SnMgCl<sub>6</sub> in No. 148 by r²SCAN+rVV10 => volume per atom 23.1 Å³ per atom
Zn<sub>4</sub>Cu<sub>7</sub>S<sub>8</sub> in No. 8 by r²SCAN => volume per atom 17.3 Å³ per atom